Calculated properties

BaHfBi (space group I4/mmm) | r2SCAN+rVV10 (remark: the magnetic order is undecided) | magnetization M: 0.00 μB/atom
S3 Si2 (space group R-3) | optB86b-vdW | magnetization M: 0.00 μB/atom
BiScTe3 (bismuth scandium telluride) (space group R3m) | r2SCAN+rVV10 | magnetization M: 0.00 μB/atom
As1 Sb3 Si8 Te4 Zr8 (space group Cmm2) | DFT (r2SCAN) | magnetization M: 0.00 μB/atom